Computed values

H2 adsorbed on amorphous WO3 with 4.1 OH per nm² (a model of tungsten's native oxide), carrying the product of Mo(C6H6)2 → Mo(C6H6)* + C6H6 (lateral cell area: 1.46 nm²) was studied in HSE06-D3(BJ)//r2SCAN+rVV10 (remark: not checked against measurements; one patch of a glass that a learned potential made; the precursor's own reaction is doubtful), where its molecular adsorption energy (negative if bound) equals -0.12 eV.
Within optB88-vdW//r2SCAN+rVV10, bis(cyclopentadienyl)dimethylhafnium adsorbed on a full inhibitor layer of 3-hexyne (bound by hexyne → C6H9* + ½ H2; 3.2 per nm²) on bare Ru(0001) (1.57 nm² cell) (remark: not checked against measurements) is found to have a molecular adsorption energy (negative if bound) of -0.82 eV.
Within r2SCAN+rVV10, bis(ethylcyclopentadienyl)ruthenium adsorbed on a full inhibitor layer of 3-hexyne (bound by hexyne + H* → C6H11*; 3.1 per nm²), less one molecule per cell, on TiN(111) with a full monolayer of O at the next-layer N lattice sites and 1/3 ML H bonded to O (lateral cell area: 1.62 nm²) (remark: not checked against measurements) is found to have a molecular adsorption energy (negative if bound) of -0.61 eV.
Triethylaluminium adsorbed on a full inhibitor layer of aniline (bound by aniline → C6H6N* + ½ H2; 5.4 per nm²) on bare Cu(111) surface (lateral cell area: 1.48 nm²) was studied in rev-vdW-DF2//r2SCAN+rVV10 (remark: not checked against measurements), where its molecular adsorption energy (negative if bound) equals -0.49 eV.
HfCl4 adsorbed on a full inhibitor layer of acetone (bound by acetone → C3H5O* + ½ H2; 4.7 per nm²), less one molecule per cell, on bare W(110) (1.48 nm² cell) was studied in r2SCAN+rVV10 (remark: not checked against measurements), where its molecular adsorption energy (negative if bound) equals -0.68 eV.
H2 adsorbed on methylated amorphous SiO2 (a model of SiOCH), with 2.8 Si-CH3 and 1.4 OH per nm², carrying the product of O-H* + CoCp(CO)2 → O-Co(CO)2* + CpH (1.45 nm² cell) was studied in HSE06-D3(BJ)//r2SCAN+rVV10 (remark: not checked against measurements; a structure isn't fully relaxed; one patch of a glass that a learned potential made; the slab may have a lower form), where its molecular adsorption energy (negative if bound) equals -0.21 eV.
Within rev-vdW-DF2//r2SCAN+rVV10, MoO2Cl2 adsorbed on a full inhibitor layer of bis(dimethylamino)dimethylsilane (bound by SiMe2(NMe2)2 + H* → SiC4H12N* + C2H7N; 1.7 per nm²), less one molecule per cell, on amorphous HfO2 with 6.7 OH per nm² (1.19 nm² cell) (remark: not checked against measurements; includes a rearrangement of the surface; one patch of a glass that a learned potential made) is found to have a molecular adsorption energy (negative if bound) of -1.25 eV.
Tricarbonyl(2,3-dimethylbutadiene)ruthenium adsorbed on bare a-Al2O3 (lateral cell area: 1.11 nm²) was studied in r2SCAN+rVV10 (remark: one patch of a glass that a learned potential made), where its molecular adsorption energy (negative if bound) equals -1.24 eV.
Within ωB97M-V//r2SCAN+rVV10, tetrakis(ethylmethylamido)hafnium adsorbed on amorphous Si3N4 slab terminated by F (4.3 per nm²) and NH (4.3 per nm²) (lateral cell area: 1.16 nm²) (remark: not checked against measurements; crowded by its periodic images; one patch of a glass that a learned potential made; the slab has a lower form) is found to have a molecular adsorption energy (negative if bound) of -1.51 eV.
Within r2SCAN+rVV10, tris(tert-butoxy)(hydroxy)silane adsorbed on a full inhibitor layer of butanethiol (bound by BuSH → C4H9S* + ½ H2; 5.9 per nm²) on bare Mo(110) surface (lateral cell area: 1.54 nm²) (remark: not checked against measurements) is found to have a molecular adsorption energy (negative if bound) of -0.64 eV.
H2 adsorbed on O-MoOCl3* product of O-H* + MoOCl4 → O-MoOCl3* + HCl on hydroxylated monoclinic ZrO2(-111) with 4.5 bridging OH/nm² (lateral cell area: 1.33 nm²) was studied in ωB97M-V//r2SCAN+rVV10 (remark: not checked against measurements), where its molecular adsorption energy (negative if bound) equals -0.20 eV.
Within r2SCAN+rVV10, MoOCl4 adsorbed on clean c-TaN(100), distorted (lateral cell area: 1.54 nm²) (remark: not checked against measurements; a bond of the adsorbed molecule is much longer than in the gas; a structure isn't fully relaxed; the ideal slab's distortion is peculiar to this cell) is found to have a molecular adsorption energy (negative if bound) of -7.72 eV.
H2 adsorbed on wurtzite CoO(0001) with 5.7 bridging OH per nm² (a model of cobalt's native oxide), carrying the product of RuCp2 → C10H9Ru* + H* (by C-H scission, and then H2O leaves to the gas, taking the surface's OH with it) (lateral cell area: 1.40 nm²) was studied in r2SCAN+rVV10 (remark: not checked against measurements; the precursor's own reaction is doubtful), where its molecular adsorption energy (negative if bound) equals -0.12 eV.
MoO2Cl2 adsorbed on a full inhibitor layer of pyridine (bound by pyridine → C5H4N* + H*; 2.0 per nm²), less one molecule per cell, on amorphous MoO3 with 4.1 OH per nm² (a model of molybdenum's native oxide) (1.46 nm² cell) was studied in HSE06-D3(BJ)//r2SCAN+rVV10 (remark: not checked against measurements; a better pose may have been missed; its electronic state is in doubt; one patch of a glass that a learned potential made), where its molecular adsorption energy (negative if bound) equals -1.13 eV.